Computed values

one Se atom on free-standing graphene with a divacancy whose 4 rim atoms each carry one H; RPBE-D3(0) on r2SCAN+rVV10 geometries (remark: r2SCAN+rVV10 missed the one such barrier measured; the atom probably desorbs more easily than it passes; partly strain, at r2SCAN+rVV10's lattice constant); barrier to pass through the sheet from where it lands: 2.16 eV
Sc-substituted wurtzite ZnO (cation-site fraction 12.5%) with compensating cation vacancies (cation-site fraction 6.25%), unstressed, disorder represented by a single Zn₃₉Sc₆O₄₈ quasirandom cell; r2SCAN+rVV10; effective coordination number of Zn: 4.0; mean bond length of Zn: 1.967 Å; effective coordination number of Sc: 4.1; mean bond length of Sc: 2.002 Å; effective coordination number of O: 3.7; mean bond length of O: 1.971 Å
Ru(acac)2(CO)2 adsorbed on Ru(0001) precovered with 23.9 B per nm², 1.59 nm² cell, acac: acetylacetonate; rev-vdW-DF2 (remark: the surface itself rearranges; the search may have missed a lower arrangement of the layer); net Bader charge on the adsorbate: -1.53 e; work function change on adsorption: -0.89 eV; highest harmonic wavenumber of the adsorbate: 3104 cm-1
zincite (OZn), In_Zn-v_Zn complex, total spin moment of 1 μB in the 0 charge state and 0 μB in the -1 charge state; r2SCAN (remark: such values missed their lab check); relaxation energy (charge 0, from the geometry of charge -1): 0.26 eV; Huang Rhys factor (charge 0, from the geometry of charge -1): 5.6; effective phonon energy (charge 0, along the 0/-1 configuration coordinate): 21 meV; relaxation energy (charge -1, from the geometry of charge 0): 0.29 eV; Huang Rhys factor (charge -1, from the geometry of charge 0): 6.2; effective phonon energy (charge -1, along the 0/-1 configuration coordinate): 24 meV
pristine Mo(110), gain peak (mostly the antisymmetric C-H stretch of CH3 bonded to Si) in the infrared difference spectrum (after less before, reacting groups only, field normal to the surface, 20 cm-1 line width) of the step SiHMe3 → SiMe3* + H*, supercell cross-section 1.1 nm²; r2SCAN+rVV10 (remark: such values missed their lab check in r2SCAN+rVV10; the product may have lower forms); harmonic wavenumber: 3084 cm-1
NTa in P-6m2, Sn diffusing by the vacancy mechanism, substitutional on the N site, paired with V_N; optB86b-vdW on r2SCAN geometries (remark: not checked against measurements; may not be converged with the cell's size; a structure wasn't relaxed in its final electronic state); solute-vacancy binding energy (positive if they attract): 0.65 eV
4H-SiC in P63mc, Be on Si's site next to vanadium (V, which isn't a vacancy) on Si's site, 4H polytype, charge 0, spin 1/2, on the hexagonal site of Si and the quasi-cubic site of Si, about C1 symmetry, nucleus: C with 4 Si at 1.89 to 1.90 Å, 2.97 Å from the atom with the most spin; HSE06; principal ¹³C hyperfine value (smallest in size): 4.85 MHz; principal ¹³C hyperfine value (middle in size): 5.02 MHz; principal ¹³C hyperfine value (largest in size): 26.5 MHz; core-polarization part of the isotropic ¹³C hyperfine coupling: -7.92 MHz
amorphous GaZnO_x (Ga/Zn = 1/2), Ga atom (bonded to 4 O at 1.81 to 1.88 Å), undefected host, quenched structure no. 5; r2SCAN (remark: such values missed their lab check; a learned potential made the glass); quadrupole coupling C_Q of ⁷¹Ga: -11.5 MHz; field-gradient asymmetry η: 0.89
a-SiC:H with 42 at.% H (modeled as Si₄₀C₄₄H₆₀), reaction Si-CH3 + CH3OH → Si-OCH3 + CH4 of one molecule with one Si-CH3 bond, at one 1.85 Å bond chosen for a low-lying TS, where the attacked Si has 4 C neighbors and the leaving C has 3 H and 1 Si, at 105°, 111° and 116° to the bond; r2SCAN on r2SCAN+rVV10 geometries (remark: the same calculation in r2SCAN+rVV10 missed its lab check on reaction energies; the glass is a bond-switching model); reaction energy (from the free gas and the empty glass, with the by-product removed to the gas, negative if favourable): -1.19 eV
5-atom Au cluster on TiN(111) terminated by a complete F layer at the positions of the next N layer, lowest-energy structure found, unreacted with the surface; PBEsol (remark: the same calculation in r2SCAN+rVV10 missed its lab check; the intact adatom is only metastable; a larger cell may hold a lower, longer shape; an idealized termination); binding energy per atom against isolated adatoms (positive if bound): 1.67 eV
(Be, Sn)-codoped w-AlN with Be on 25% and Sn on 25% of cation sites, stress-free, single Al₂₄Be₁₂Sn₁₂N₄₈ special quasirandom structure, collective polarization reversal through the hexagonal-BN-like intermediate; LDA (remark: not checked against measurements); switching barrier: 287.1 meV per formula unit; energy of the reversed state relative to the start, with the dopants left in place: 8.5 meV per formula unit; spontaneous polarization (half the charge switched along c): 134.0 μC/cm²
clean (10-10) facet of GaN, ordered monolayer of the sulfonic acid C10H5F17O3S (R-SO3H → RSO3* + H*, R = 1H,1H,2H,2H-perfluorodecyl, H* on a surface anion), grafting density 3.04 molecules/nm², 1 per simulation cell; rev-vdW-DF2 (remark: this kind of calculation missed its lab check); monolayer thickness (from the uncoated surface's top atom to the molecules', not counting H): 13.6 Å
α-cristobalite SiO2(101) with 4.9 single silanols per nm², band of the N-Si stretch of SiH bonded to two N and O (mixed with the symmetric N-C stretch of CH3 bonded to N; one mode per cell) at the reacting site after the step Hf-O-H* + SiH(NMe2)3 → Hf-O-SiH(NMe2)2* + HNMe2 (earlier: HfCl4 binds at O-H and loses Cl as HCl, then H2O replaces the grafted group's Cl with OH, releasing HCl (three times)), 1.6 nm² cell; r2SCAN+rVV10 (remark: not checked against measurements; the product may have lower forms); infrared intensity (per cell, field normal to the surface): 2.7 km/mol
amorphous GaZnO_x (Ga/Zn = 1/5), Zn atom (bonded to 4 O; 3.66 Å from the defect) at an O vacancy (charge 0; the missing O was bonded to 1 Ga and 3 Zn; nearest metals Ga at 1.5 Å, Zn at 1.6 Å, Zn at 2.7 Å, Zn at 2.8 Å and Zn at 3.1 Å); HSE06 on r2SCAN geometries (remark: such values missed their lab check; a learned potential made the glass); quadrupole coupling C_Q of ⁶⁷Zn: 17.6 MHz
Hf-O bond breaking by H₂O₂(aq), without O-O scission, in HfO₂ modeled as a Hf(OH)F₂-OHf(OH)₃ cluster, +3 explicit H₂O, c(etchant) = 1 mol/L, metal first coordinates the entering group, alternative to the most favorable path found; r2SCAN-D4/SMD//B3LYP-D4 (remark: this method missed its lab check; the metal has fewer neighbors than in many solids, so may react far more easily than its film; the metal may hold too few waters; ωB97M-V's barriers on metals are below measured ones; forms with a further bridge, which can be much lower, were left out); Gibbs energy barrier at 25 °C (largest rise from the reactants or any minimum reached first): 61.2 kJ/mol
cubic Y2O3 in Ia-3, Al on Y's site next to N on O's site, charge +3, C1 symmetry, local vibrational mode: the highest of 6; HSE06 at r2SCAN's lattice (remark: its lab check passed, but had no case like this); harmonic wavenumber: 954 cm-1